formula & space group & case & theory & remark & result \\
\hline
NbSiC2 & P3m1 & Zr substituting for Nb, 1 in 9 & DFT (PBEsol) & - & lattice constant a 3.211 Å; lattice constant c 5.485 Å; mean distance from the doped site to its 4 nearest neighbours 2.162 Å; change in volume per atom 0.801 % \\
Be3ZnO4 (010) & #38 & 17.0 Å film & HSE06@PBE & - & ionization potential 7.91 eV \\
Cd2HgCl6 & #12 & - & PBEsol+D3(BJ) & doubtful: it includes the strain energy of another functional's geometry & formation energy -1.03 eV per atom \\
O3-type NaCrS2 & R-3m & (11-20) surface, 5.3 Å film & BLYP & - & net magnetic moment 0.55 μB per atom \\
Cd2SeTe & P3m1 & (11-20) surface, 6.8 Å film & DFT (PBEsol) & - & ionization potential 5.66 eV \\
NiCu2 (010) & #71 & 3.6 Å film & PET-OMat-S (machine-learned potential) & - & surface energy 1.86 J/m² \\
BeZn3S3Se (11-20) & #156 & 3.7 Å film & HSE03 & - & computed smallest direct gap 4.283 eV \\
GeSiN2O (100) & #4 & 4.8 Å film & DFT (PBEsol) & - & mean distance to the nearest neighbour 1.657 Å; distance between the film's outermost nuclei 3.264 Å; shortest distance between two atoms 1.601 Å \\